DFT results

crystal, space group, case, functional, remark, result
BaCrO4, Pnma, "(100) surface, 9.0 Å film", HSE06, -, mean distance to the closest neighbouring atom 1.795 Å; slab thickness between the outermost nuclei 7.292 Å; shortest interatomic distance 1.598 Å
Ti₂NbGe₂, "P4/mbm, no. 127", -, HSE06, -, N(E) within ~0.4 eV of EF 0.386 states/eV per atom
ZrPt₇Si₂ (100), "I4/mmm, no. 139", 7.9 Å film, r2SCAN+rVV10, -, E_vac − EF 5.10 eV
IrCo₆Ni, "P6̄m2, no. 187", "neutral O in an interstitial position, 24-atom cell", HSEsol, "doubtful: the run may have ended in a false, metastable or unconverged electronic or spin state", N(E) within ~0.4 eV of EF 0.316 states/eV per atom; degree of spin polarisation around EF -38.28 %; net spin magnetization integrated over the cell 39.64 μB; maximum spin magnetic moment on a single atom 2.139 μB
Sr₂AuIn₃, "Cm, no. 8", "neutral In monovacancy (site 2 of 3), 24-atom cell, from the pure elements", PBEsol, -, formation energy E_f 1.44 eV
2H-moly disulfide, -, -, HSE06+D3(BJ), -, calculated largest gap near EF 1.234 eV; calculated energy separation between the highest filled and lowest empty states 1.234 eV
ordered Zr₀.₅Ti₀.₅Te₂, "P2/m, no. 10", "Y atom occupying a Zr lattice site, 1 in 4", LDA, -, N(E) within ~0.4 eV of EF 0.406 states/eV per atom
Pt4Cu3Sn, I4/mmm, "(100) surface, 4.0 Å film", PBEsol, -, E_vac − EF 5.04 eV